Computed values

We ran PET-OMat-S (machine-learned potential) on Zr<sub>4</sub>CN [#109] and found that its elastic constant C<sub>44</sub> is 90.27 GPa, its Poisson's ratio (Hill) is 0.277, its v<sub>L</sub> (polycrystal) is 6.501 km s⁻¹, its shear sound speed (polycrystalline) is 3.612 km s⁻¹ and its Debye temperature from elastic constants is 468.9 K.
We ran PET-OMat-S (machine-learned potential) on Ca<sub>2</sub>LaAg<sub>2</sub>Ge<sub>2</sub> [#166] and found that its elastic constant C<sub>44</sub> is 32.64 GPa, its Poisson's ratio (Hill) is 0.212, its v<sub>L</sub> (polycrystal) is 3.864 km s⁻¹, its shear sound speed (polycrystalline) is 2.335 km s⁻¹ and its Debye temperature from elastic constants is 263.0 K.
When FrK<sub>2</sub>F<sub>3</sub> [#164] is calculated with PET-MAD-S 1.6 (machine-learned potential), the elastic constant C<sub>44</sub> is 16.30 GPa and the Poisson's ratio (Hill) is 0.309.
When Hf<sub>2</sub>PdCu [#123] is calculated with PET-MAD-S 1.6 (machine-learned potential), the elastic constant C<sub>44</sub> is 48.64 GPa, the Poisson's ratio (Hill) is 0.410, the v<sub>L</sub> (polycrystal) is 3.679 km s⁻¹, the shear sound speed (polycrystalline) is 1.435 km s⁻¹ and the Debye temperature from elastic constants is 187.0 K.
When Zr<sub>5</sub>C<sub>2</sub>N<sub>3</sub> [#139] is calculated with MACE-MPA-0 (machine-learned potential), the elastic constant C<sub>44</sub> is 145.6 GPa, the Poisson's ratio (Hill) is 0.237, the v<sub>L</sub> (polycrystal) is 8.312 km s⁻¹, the shear sound speed (polycrystalline) is 4.881 km s⁻¹ and the Debye temperature from elastic constants is 691.9 K.
When LaPt<sub>4</sub>Ga<sub>6</sub> [#187] is calculated with SevenNet-0 (machine-learned potential), the elastic constant C<sub>44</sub> is 24.32 GPa, the Poisson's ratio (Hill) is 0.426, the v<sub>L</sub> (polycrystal) is 3.556 km s⁻¹, the shear sound speed (polycrystalline) is 1.280 km s⁻¹ and the Debye temperature from elastic constants is 165.7 K.
We ran PBEsol on Hf<sub>2</sub>FePtSb<sub>2</sub> [#122] and found that its elastic constant C<sub>44</sub> is 74.13 GPa, its Poisson's ratio (Hill) is 0.293, its v<sub>L</sub> (polycrystal) is 4.580 km s⁻¹, its shear sound speed (polycrystalline) is 2.477 km s⁻¹ and its Debye temperature from elastic constants is 305.6 K.
We ran PET-MAD-S 1.6 (machine-learned potential) on Y<sub>4</sub>InSe<sub>2</sub>S [#139] and found that its elastic constant C<sub>44</sub> is 21.81 GPa, its highest Gamma-point phonon wavenumber of the calculated cell is 235.2 1/cm, its alloy formation enthalpy from the I4/mmm parent compounds Y<sub>4</sub>InSe<sub>3</sub> and Y<sub>4</sub>InS<sub>3</sub> is 5.128 meV per atom, its Poisson's ratio (Hill) is 0.301, its v<sub>L</sub> (polycrystal) is 4.715 km s⁻¹ and its shear sound speed (polycrystalline) is 2.514 km s⁻¹.
When HfMoO4 [I41/amd] is calculated with PET-OMat-S (machine-learned potential), the elastic constant C<sub>44</sub> is 99.32 GPa, the Poisson's ratio (Hill) is 0.276, the v<sub>L</sub> (polycrystal) is 7.070 km s⁻¹, the shear sound speed (polycrystalline) is 3.931 km s⁻¹ and the Debye temperature from elastic constants is 592.1 K.
When MnFe4Pt4Ni [P4mm] is calculated with SevenNet-0 (machine-learned potential) (remark: not the ground state), the elastic constant C<sub>44</sub> is 87.10 GPa and the Poisson's ratio (Hill) is 0.289.
When PdNiCu2 [R-3m] is calculated with SevenNet-l3i5 (machine-learned potential), the elastic constant C<sub>44</sub> is 47.14 GPa, the Poisson's ratio (Hill) is 0.367, the v<sub>L</sub> (polycrystal) is 5.146 km s⁻¹, the shear sound speed (polycrystalline) is 2.356 km s⁻¹ and the Debye temperature from elastic constants is 339.3 K.
When Ti<sub>4</sub>NiGe<sub>3</sub> [#140] is calculated with PET-OMat-S (machine-learned potential), the elastic constant C<sub>44</sub> is 48.04 GPa, the Poisson's ratio (Hill) is 0.279, the v<sub>L</sub> (polycrystal) is 6.055 km s⁻¹, the shear sound speed (polycrystalline) is 3.352 km s⁻¹ and the Debye temperature from elastic constants is 449.1 K.
When MgPbSnS<sub>3</sub> [#156] is calculated with PET-OMat-S (machine-learned potential), the elastic constant C<sub>44</sub> is 40.07 GPa, the Poisson's ratio (Hill) is 0.287, the v<sub>L</sub> (polycrystal) is 4.251 km s⁻¹, the shear sound speed (polycrystalline) is 2.321 km s⁻¹ and the Debye temperature from elastic constants is 270.1 K.
When SnSi7Ge8 [P3m1] is calculated with SevenNet-0 (machine-learned potential), the elastic constant C<sub>44</sub> is 27.47 GPa, the Poisson's ratio (Hill) is 0.320 and the empirically estimated Vickers hardness is 4.483 GPa.
We ran PET-OMat-S (machine-learned potential) on Pd3Au3Ag [P63/m] and found that its elastic constant C<sub>44</sub> is 27.22 GPa, its Poisson's ratio (Hill) is 0.382, its v<sub>L</sub> (polycrystal) is 3.596 km s⁻¹, its shear sound speed (polycrystalline) is 1.574 km s⁻¹ and its Debye temperature from elastic constants is 206.6 K.
We ran PET-MAD-S 1.6 (machine-learned potential) on Sc<sub>3</sub>Zn<sub>2</sub>Ga [#164] and found that its elastic constant C<sub>44</sub> is 35.50 GPa, its Poisson's ratio (Hill) is 0.262, its v<sub>L</sub> (polycrystal) is 5.099 km s⁻¹, its shear sound speed (polycrystalline) is 2.895 km s⁻¹ and its Debye temperature from elastic constants is 362.0 K.